Computed values

compound & space group & system & method & tensile surface stress averaged over directions [N/m] \\
\hline
rhombohedral CdMo₆S₈(101̄1) & R3̄, #148 & a half-occupied layer of Cd termination above S & r²SCAN & -1.1 \\